First-principles data

r²SCAN predicts that lithium interstitial at an a-type edge dislocation threading along [0001] in SiC (silicon carbide) [P63mc] (4H polytype, b = 1/3⟨11-20⟩, line direction [0001], slip plane (1-100), lowest-energy core found, defect spacing 10.1 Å along the line) (remark: this method missed its lab check in Si; the clean core has a lower form, which was corrected for; may not be converged with the cell's size; a better reconstructed core would probably bind less) has a binding energy to the dislocation (positive = attractive) for a mid-gap Fermi level, charge state -1 at the core and +1 in the bulk of 3.01 eV and a defect–dislocation interaction energy at defect charge q = +1, with attraction counted as positive of 2.32 eV.
dielectric-dependent r²SCAN hybrid on r²SCAN geometries gives interstitial Ti at the perfect 60° dislocation in Si [Fd-3m] (Burgers vector 1/2⟨110⟩, line along ⟨110⟩, glide plane (111), core structure: glide set, with a 5/7 ring and its core atoms paired along the line, one defect per 15.4 Å of line) (remark: the same calculation in r2SCAN missed its lab check) a defect–dislocation interaction energy at defect charge q = +1, with attraction counted as positive of 0.32 eV.
dielectric-dependent r²SCAN hybrid on r²SCAN geometries gives interstitial Li at the P core of the 30° Shockley partial in GaP [F-43m] (Burgers vector 1/6⟨112⟩, line along ⟨110⟩, glide plane (111), core structure: glide set, with its core atoms paired along the line, one defect per 15.4 Å of line) (remark: the same calculation in r2SCAN missed its lab check in Si; includes the potential of a charged line, which depends on the cell) a binding energy to the dislocation (positive = attractive) for a mid-gap Fermi level, charge state -1 at the core and +1 in the bulk of 0.92 eV.
HSE06 on r²SCAN geometries predicts that S replacing N at an edge-type threading dislocation with an a-type Burgers vector in GaN (gallium nitride) [P63mc] (Burgers vector 1/3⟨11-20⟩, line along [0001], glide plane (1-100), core structure: 8 ring, one defect per 10.4 Å of line) (remark: the same calculation in r2SCAN missed its lab check in Si; the clean core has a lower form, which was corrected for; the core shifts or is rebuilt, so it depends on the defects' spacing) has a defect–dislocation interaction energy at defect charge q = +1, with attraction counted as positive of 2.02 eV.
HSE06 on r²SCAN geometries predicts that substitutional Bi on the As site at a perfect screw dislocation in GaAs (gallium arsenide) [F-43m] (Burgers vector 1/2⟨110⟩, line along ⟨110⟩, core structure: glide set, reconstructed with a double period, one defect per 16.0 Å of line) (remark: the same calculation in r2SCAN missed its lab check in Si) has a defect–dislocation interaction energy, attraction counted as positive, Fermi energy 0.17 eV above the valence band edge of 0.51 eV and a defect–dislocation interaction energy, attraction counted as positive, Fermi energy 1.16 eV above the valence band edge of 0.56 eV.
RPBE on PBEsol geometries predicts that interstitial H at the 60° dislocation with Burgers vector b = 1/2⟨110⟩ in Au (gold) [Fm-3m] (Burgers vector b = 1/2⟨110⟩, ξ = ⟨110⟩, glide on (111), linear defect density of 1 per 8.7 Å) (remark: the same calculation in r2SCAN missed its lab check in other metals) has a dislocation binding energy E_b (E_b > 0 means attraction) of 0.10 eV.
r²SCAN gives substitutional Cu on the Zn site at a perfect screw dislocation in ZnSe (zinc selenide) [F-43m] (b = 1/2⟨110⟩, ξ ∥ ⟨110⟩, lowest-energy core among those found, 16.0 Å of line per defect) (remark: this method missed its lab check in Si) a defect–dislocation interaction energy at defect charge q = -1, with attraction counted as positive of 0.24 eV and a defect–dislocation interaction energy at defect charge q = 0, with attraction counted as positive of 0.41 eV.
HSE06 on r²SCAN geometries gives Li interstitial at the P-core Lomer dislocation in InP (indium phosphide) [F-43m] (Burgers vector 1/2⟨110⟩, line along ⟨110⟩, glide plane (001), core structure: 5/7 ring, one defect per 16.7 Å of line) (remark: the same calculation in r2SCAN missed its lab check in Si; may be much too strong, as the cell's other dislocations add to the shear; includes the potential of a charged line, which depends on the cell; the crystal between the cell's cores is strongly sheared) a defect–dislocation interaction energy, attraction counted as positive, Fermi energy 0.44 eV above the valence band edge of -0.02 eV and a defect–dislocation interaction energy, attraction counted as positive, Fermi energy 0.91 eV above the valence band edge of -0.02 eV.
r²SCAN on PBEsol geometries gives helium interstitial at a 71° mixed dislocation with Burgers vector b = 1/2⟨111⟩ in Ta (tantalum) [Im-3m] (Burgers vector b = 1/2⟨111⟩, ξ = ⟨111⟩, glide on (110), linear defect density of 1 per 8.5 Å) (remark: this method missed its lab check) a dislocation binding energy E_b (E_b > 0 means attraction) of 0.62 eV.
HSE06 on r²SCAN geometries gives interstitial Li atom at a perfect basal ⟨a⟩ screw dislocation in AlN (aluminum nitride) [P63mc] (Burgers vector 1/3⟨11-20⟩, line along ⟨11-20⟩, core structure: shuffle set, in the middle of a six-membered ring, one defect per 12.4 Å of line) (remark: the same calculation in r2SCAN missed its lab check in Si) a defect–dislocation interaction energy at defect charge q = +1, with attraction counted as positive of 0.23 eV.
r²SCAN predicts that N_As substitutional defect at a 30° Shockley partial with B core in BAs (boron arsenide) [F-43m] (Burgers vector 1/6⟨112⟩, line along ⟨110⟩, glide plane (111), core structure: glide set, with its core atoms paired along the line, one defect per 13.5 Å of line) (remark: this method missed its lab check in Si; the clean dislocation would itself be charged) has a defect–dislocation interaction energy at defect charge q = 0, with attraction counted as positive of 0.73 eV.
dielectric-dependent r²SCAN hybrid on r²SCAN geometries gives interstitial C at the 90° Shockley partial in C [Fd-3m] (Burgers vector 1/6⟨112⟩, line along ⟨110⟩, glide plane (111), core structure: glide set, with the double-period reconstruction, one defect per 10.1 Å of line) (remark: the same calculation in r2SCAN missed its lab check in Si) a defect–dislocation interaction energy at defect charge q = 0, with attraction counted as positive of 7.43 eV.
r²SCAN gives Cl substituting for S at the S core of a 30° Shockley partial in ZnS (zinc sulfide) [F-43m] (Burgers vector 1/6⟨112⟩, line along ⟨110⟩, glide plane (111), core structure: glide set, unreconstructed, one defect per 15.2 Å of line) (remark: this method missed its lab check in Si; includes the potential of a charged line, which depends on the cell) a defect–dislocation interaction energy, attraction counted as positive, Fermi energy 0.99 eV above the valence band edge of 1.40 eV and a defect–dislocation interaction energy, attraction counted as positive, Fermi energy 2.47 eV above the valence band edge of 1.40 eV.
HSE06 on r²SCAN geometries predicts that He interstitial at the 90° Shockley partial dislocation in Ge (germanium) [Fd-3m] (Burgers vector 1/6⟨112⟩, line along ⟨110⟩, glide plane (111), core structure: glide set, with the single-period reconstruction, one defect per 16.1 Å of line) (remark: the same calculation in r2SCAN missed its lab check in Si; the clean core has a lower form, which was corrected for; an electronic state is unsure) has a defect–dislocation interaction energy, attraction counted as positive, Fermi energy 0.04 eV above the valence band edge of 0.32 eV and a defect–dislocation interaction energy, attraction counted as positive, Fermi energy 0.61 eV above the valence band edge of 0.32 eV.
HSE06 on r²SCAN geometries predicts that H_i at the 90° Ga-core Shockley partial in GaSb (gallium antimonide) [F-43m] (Burgers vector 1/6⟨112⟩, line along ⟨110⟩, glide plane (111), core structure: glide set, with the double-period reconstruction, one defect per 17.3 Å of line) (remark: the same calculation in r2SCAN missed its lab check in Si; includes the potential of a charged line, which depends on the cell; an electronic state is unsure) has a defect–dislocation interaction energy, attraction counted as positive, Fermi energy 0.1 eV above the valence band edge of 1.31 eV and a defect–dislocation interaction energy, attraction counted as positive, Fermi energy 0.68 eV above the valence band edge of 0.93 eV.
PBEsol predicts that niobium interstitial at a screw dislocation with Burgers vector b = 1/2⟨111⟩ in Nb (niobium) [Im-3m] (b = 1/2⟨111⟩, line direction ⟨111⟩, defect spacing of 8.5 Å along the line) (remark: the same calculation in r2SCAN missed its lab check in other metals; may not be converged with the cell's size) has a dislocation binding energy E_b (E_b > 0 means attraction) of 0.56 eV.